DFT results

compound, space group, system, method, remark, result
bixbyite indium sesquioxide, Ia-3, "hafnium–magnesium complex (Hf(In)–Mg(In)), charge 0, on the In site with 6 O at 2.13 to 2.23 Å and the In site with 6 O at 2.18 Å, atom: Hf with 6 O at 2.04 to 2.18 Å, part of the defect", PBEsol ΔSCF on r2SCAN geometries, "such values missed their lab check, which had only other elements; the frozen core may make Hf's shifts 10 to 20% too large", core-level Hf 4f binding-energy shift (relative to Hf on In's site at charge +1) -0.42 eV
amorphous HfO2 on amorphous InGaZn4O7, -, Hf atom (bonded to 6 O at 2.01 to 2.28 Å; 2.1 Å from the defect's centre; 3.8 Å into the amorphous HfO2 from the interface) at an O vacancy (charge 0; 3.1 Å into the amorphous HfO2 from the interface) in a stack, r2SCAN ΔSCF on HSE06 geometries, atoms' shifts narrowly missed their lab check; one small model of the interface; includes a wider rearrangement of the stack; the frozen core made Hf's shifts 21% too large in test molecules, core-level Hf 4f binding-energy shift (relative to the mean line inside the amorphous HfO2 without the defect) -0.22 eV
HfO2/SiO2/Si(001) structure with nitridation of the SiO2 layer, -, Hf atom (bonded to 7 O at 2.04 to 2.25 Å; 4.9 Å into the amorphous HfO2 from the SiO2/HfO2 interface nearest the channel's lower face) in a stack, HSE06 ΔSCF, atoms' shifts narrowly missed their lab check; one small model of the interface; a final state kept from drawing electrons into an empty level; the frozen core made Hf's shifts 21% too large in test molecules, core-level Hf 4f binding-energy shift (relative to the mean line inside the amorphous HfO2) 0.14 eV
ordered Hf0.5Zr0.5O2, Pc, "lanthanum–vacancy complex (La(Hf)–V(O)), polar orthorhombic phase, Hf and Zr in alternate (001) planes, charge -1, on the O site with 2 Hf at 2.04 to 2.13 Å and 1 Zr at 2.17 Å, atom: Hf with 6 O at 2.03 to 2.24 Å, 2.2 Å from the defect", HSE06 ΔSCF on r2SCAN geometries, "such values missed their lab check, which had only other elements; the frozen core may make Hf's shifts 10 to 20% too large", core-level Hf 4f binding-energy shift (relative to the perfect crystal) -0.88 eV
orthorhombic Hf0.5Zr0.5O2 between TiN(111) electrodes, -, Hf atom (bonded to 1 H at 2.00 Å and 6 O at 2.06 to 2.48 Å; bonded to the added H; 2.7 Å into the orthorhombic Hf0.5Zr0.5O2 from the electrode's outer plane that the polarization points away from) at interstitial H (1.8 Å into the orthorhombic Hf0.5Zr0.5O2 from the electrode's outer plane that the polarization points away from) in a stack, LAK ΔSCF on r2SCAN geometries, "atoms' shifts narrowly missed their lab check; one small model of the interface; the stack's own moments are left out; without the defect, a final state screened by an electron from the metal, up to 1 eV under the poorly screened one; a final state screened by an electron from the metal, up to 1 eV under the poorly screened one; the frozen core made Hf's shifts 21% too large in test molecules", core-level Hf 4f binding-energy shift (relative to the same atom without the defect) 0.07 eV
HfO2/SiO2 on s-Si0.75Ge0.25(001) (pseudomorphic to Si), -, Hf atom (bonded to 6 O at 1.95 to 2.49 Å; 0.8 Å into the amorphous SiO2 from the SiO2/HfO2 interface nearest the channel's lower face) in a stack, r2SCAN ΔSCF on HSE06 geometries, atoms' shifts narrowly missed their lab check; one small model of the interface; the alloy is an ordered stand-in; a final state kept from drawing electrons into an empty level; the frozen core made Hf's shifts 21% too large in test molecules; includes this model's interface dipole, core-level Hf 4f binding-energy shift (relative to the mean line inside the amorphous HfO2) 0.47 eV
o-Hf0.5Zr0.5O2(100) on a-SiO2, -, Hf atom (bonded to 7 O at 1.99 to 2.61 Å and 1 F at 2.17 Å; bonded to the added F; 0.7 Å into the orthorhombic Hf0.5Zr0.5O2 from the interface) at an O vacancy with added F (charge +1; 0.7 Å into the orthorhombic Hf0.5Zr0.5O2 from the interface) in a stack, PBEsol ΔSCF on HSE06 geometries, atoms' shifts narrowly missed their lab check; one small model of the interface; the alloy is an ordered stand-in; the frozen core made Hf's shifts 21% too large in test molecules, core-level Hf 4f binding-energy shift (relative to the same atom without the defect) 0.69 eV; initial-state part of the Hf 4f shift (relative to the same atom without the defect) 0.70 eV; final-state (screening) part of the Hf 4f shift (relative to the same atom without the defect) -0.01 eV
m-phase HfO2(001) contacted on both sides by Ti3AlC(001), -, Hf atom (bonded to 5 O at 1.97 to 2.30 Å and 1 B at 2.58 Å; bonded to the added B; 2.6 Å into the monoclinic HfO2(001) from the electrode's outer plane) at interstitial B (0.6 Å outside the electrode's outer plane) in a stack, r2SCAN ΔSCF, "atoms' shifts narrowly missed their lab check; one small model of the interface; the stack's own moments are left out; without the defect, a final state screened by an electron from the metal, up to 1 eV under the poorly screened one; a final state screened by an electron from the metal, up to 1 eV under the poorly screened one; the frozen core made Hf's shifts 21% too large in test molecules", core-level Hf 4f binding-energy shift (relative to the same atom without the defect) 0.16 eV
β-Si3N4, P63/m, "Hf on Si's site next to interstitial O, charge -2, atom: Hf with 5 N at 2.00 to 2.95 Å and 1 O at 2.05 Å, part of the defect", r2SCAN ΔSCF, "such values missed their lab check, which had only other elements; the frozen core may make Hf's shifts 10 to 20% too large", core-level Hf 4f binding-energy shift (relative to Hf on Si's site at charge 0) -1.04 eV; initial-state part of the Hf 4f shift (relative to Hf on Si's site at charge 0) -1.04 eV; final-state (screening) part of the Hf 4f shift (relative to Hf on Si's site at charge 0) 0.00 eV
a-HfO2-coated a-Al2O3, -, Hf atom (bonded to 6 O at 2.02 to 2.41 Å; 2.2 Å from the defect's centre; 3.6 Å into the amorphous HfO2 from the interface) at an O vacancy (charge 0; 5.1 Å into the amorphous HfO2 from the interface) in a stack, HSE06 ΔSCF, atoms' shifts narrowly missed their lab check; one small model of the interface; the frozen core made Hf's shifts 21% too large in test molecules, core-level Hf 4f binding-energy shift (relative to the mean line inside the amorphous HfO2 without the defect) -0.49 eV
HfSiO4, I41/amd, "N on O's site next to interstitial H, charge +2, atom: Hf with 7 O at 2.01 to 2.43 Å and 1 N at 2.20 Å, 2.2 Å from the defect", r2SCAN ΔSCF, "such values missed their lab check, which had only other elements; the frozen core may make Hf's shifts 10 to 20% too large", core-level Hf 4f binding-energy shift (relative to the perfect crystal) 0.63 eV; initial-state part of the Hf 4f shift (relative to the perfect crystal) 0.65 eV; final-state (screening) part of the Hf 4f shift (relative to the perfect crystal) -0.02 eV
Pt(111)/monoclinic HfO2(010)/Pt(111) stack, -, Hf atom (bonded to 7 O at 2.03 to 2.57 Å; bonded to the added O; 2.9 Å into the monoclinic HfO2(010) from the electrode's outer plane) at interstitial O (1.9 Å into the monoclinic HfO2(010) from the electrode's outer plane) in a stack, r2SCAN ΔSCF, atoms' shifts narrowly missed their lab check; one small model of the interface; the frozen core made Hf's shifts 21% too large in test molecules, core-level Hf 4f binding-energy shift (relative to the same atom without the defect) -0.20 eV